Computed values

crystal	system	theory	remark	q_C (IAO, ground state) [e]
SiO2/4H-SiC(11-20)	C atom (bonded to 3 Si at 1.77 to 1.78 Å; 2.1 Å from the defect's centre; 5.5 Å into the 4H-SiC from the interface) at a Si vacancy (charge -3; spin moment 1 μB; 3.8 Å into the 4H-SiC from the interface) in a stack	HSE06	one small model of the interface	-1.19